Formula & Case & Functional & Remark & Result \\
\hline
amorphous SiC (ρ = 2.539 g/cm³) & - & r2SCAN & a learned potential made the glass & static dielectric constant 12.611 \\
amorphous SrSiAlO$_{x}$ (Sr:Si:Al = 39:32:29) & - & a learned potential & - & density 3.409 g/cm³; number density 68.013 atoms/nm³; mean coordination of the cations 5.161 \\
amorphous SiO (atomic ratio Si:O = 33.3:66.7) & Au incorporated on the Si site & HSE06 & this method missed its lab check; a learned potential made the glass; HSE06 spreads holes too much in silica & standard deviation over sites of the vertical level above valence band (charge 0 to -1) 0.95 eV; standard deviation over sites of the vertical level above valence band (charge -1 to 0) 0.18 eV; standard deviation over sites of the vertical level above valence band (charge -2 to -1) 0.48 eV \\
amorphous Ge–Si–Te–Se (42 at.% Ge, 14 at.% Si, 27 at.% Te and 17 at.% Se) & - & r2SCAN+rVV10 & a learned potential made the glass & mean Born charge (Ge) 1.15 e; mean Born charge (Se) -1.92 e; mean Born charge (Si) 1.61 e; mean Born charge (Te) -1.40 e \\
amorphous ZrNbHfO$_{x}$ (Zr:Nb:Hf = 62:24:14) & - & r2SCAN+rVV10 & a learned potential made the glass & harmonic heat capacity (100 K) 0.164 J/(g K); harmonic heat capacity (150 K) 0.258 J/(g K); harmonic heat capacity (200 K) 0.331 J/(g K); harmonic heat capacity (250 K) 0.385 J/(g K); harmonic heat capacity (300 K) 0.425 J/(g K); harmonic heat capacity (400 K) 0.475 J/(g K) \\
PdCuNiP glass (atomic ratio Pd:Cu:Ni:P = 40:20:20:20) & - & r2SCAN & a learned potential made the glass; not converged & thermopower at 300 K -0.5 μV/K \\
Mo–W–Fe glass (60 at.% Mo, 26 at.% W and 14 at.% Fe) & - & r2SCAN & a learned potential made the glass & density 12.110 g/cm³; mean coordination 12.853; mean bond length 2.837 Å; formation energy 0.347 eV/atom \\
amorphous AlTaO$_{x}$ (Al:Ta = 65:35) & - & r2SCAN+rVV10 & a learned potential made the glass & harmonic heat capacity (500 K) 0.547 J/(g K); harmonic heat capacity (600 K) 0.573 J/(g K) \\
amorphous ZrNbHfO$_{x}$ (Zr:Nb:Hf = 38:33:29) & - & r2SCAN+rVV10 & a learned potential made the glass & density 6.24 g/cm³ \\
Cu–Mo glass (58 at.% Cu and 42 at.% Mo) & - & r2SCAN & a learned potential made the glass; the alloy has partly unmixed; some cells are partly ordered; this method failed its lab check & total thermal conductivity at 300 K 6.81 W/(m K); electronic thermal conductivity at 300 K 6.00 W/(m K); vibrational thermal conductivity at 300 K 0.81 W/(m K) \\
amorphous LaSiZrO$_{x}$ (La:Si:Zr = 66:19:15) & - & r2SCAN+rVV10 & a learned potential made the glass; this method failed its lab check; its conductivities tend to be low & Allen-Feldman thermal conductivity (100 K) 0.384 W/(m K); Allen-Feldman thermal conductivity (150 K) 0.507 W/(m K); Allen-Feldman thermal conductivity (200 K) 0.590 W/(m K); Allen-Feldman thermal conductivity (250 K) 0.645 W/(m K); Allen-Feldman thermal conductivity (400 K) 0.727 W/(m K); Allen-Feldman thermal conductivity (500 K) 0.752 W/(m K) \\
amorphous W56N39Si5 & - & r2SCAN & a learned potential made the glass; this method failed its lab check & total thermal conductivity (600 K) 5.91 W/(m K) \\
amorphous Ga–Ge–Sb–Te (8 at.% Ga, 12 at.% Ge, 14 at.% Sb and 66 at.% Te) & - & r2SCAN+rVV10 & a learned potential made the glass & density 5.61 g/cm³ \\
amorphous HfAlSiO$_{x}$ (Hf:Al:Si = 74:19:7) & - & r2SCAN+rVV10 & a learned potential made the glass; this method failed its lab check; its conductivities tend to be low & Allen-Feldman thermal conductivity (100 K) 0.383 W/(m K); Allen-Feldman thermal conductivity (150 K) 0.540 W/(m K); Allen-Feldman thermal conductivity (200 K) 0.664 W/(m K); Allen-Feldman thermal conductivity (250 K) 0.757 W/(m K); Allen-Feldman thermal conductivity (400 K) 0.912 W/(m K); Allen-Feldman thermal conductivity (500 K) 0.961 W/(m K) \\
amorphous Zr66.7Fe16.6Ni16.6 & - & r2SCAN & a learned potential made the glass & harmonic heat capacity (500 K) 0.307 J/(g K); harmonic heat capacity (600 K) 0.309 J/(g K) \\
amorphous Zr81Sr19 oxide & - & r2SCAN+rVV10 & a learned potential made the glass & mean Born charge (O) -2.50 e; mean Born charge (Sr) 2.63 e; mean Born charge (Zr) 4.97 e \\